DFT results

| Crystal | System | Theory | Remark | Infrared band strength per cell for out-of-plane polarisation [km/mol] |
|---|---|---|---|---|
| amorphous InGaZnO4 with 6.9 OH/nm² | band of the umbrella of CH3 bonded to Si (2 modes per cell) at the reacting site before the step O-H* + O-SiMe2(NMe2)* → (O)2SiMe2* + HNMe2 (earlier: SiMe2(NMe2)2 binds at O-H and loses NMe2 as HNMe2), 1.2 nm² per periodic cell | r2SCAN+rVV10 | not checked against measurements; one small patch, and a learned potential made the glass | 30 |
| α-cristobalite SiO2(101) with 4.9 single silanols per nm² | band of the Si-O stretch of OH bonded to Si (the lower in wavenumber of 2 such; one mode per cell) at the reacting site after the step O-H* + Mo(NtBu)2(NMe2)2 → O-Mo(NtBu)2(NMe2)* + HNMe2, 1.6 nm² cell | rev-vdW-DF2 | not checked against measurements; the product may have lower forms | 38 |